DFT results

Calculations on AlCa<sub>3</sub>Ga<sub>2</sub>NbO<sub>14</sub>Si<sub>2</sub> (#5) with r2SCAN meta-GGA yield a shortest Ga–neighbor distance in the first coordination shell of 1.830 Å and a longest Ga bond length in the first coordination shell of 1.858 Å. Calculations on C<sub>2</sub>Nb<sub>2</sub>TaTi (#156) with RPA@r2SCAN yield an E<sub>f</sub> of -0.6 eV atom⁻¹. Calculations on NPSc<sub>2</sub> (#123) with HSE06 hybrid DFT yield a theoretical VBM–CBM gap of 0.0 eV. With PET-OMat-S (machine-learned potential), we obtain for Al<sub>3</sub>Ni<sub>2</sub>Ru (#123) an isotropic shear modulus μ (Hill approximation) of 90.11 GPa, an E<sub>Hill</sub> of 229.1 GPa, an elastic tensor component C<sub>11</sub> of 241.9 GPa, an elastic tensor component C<sub>12</sub> of 133.3 GPa, an elastic tensor component C<sub>13</sub> of 116.9 GPa and an elastic tensor component C<sub>33</sub> of 283.9 GPa.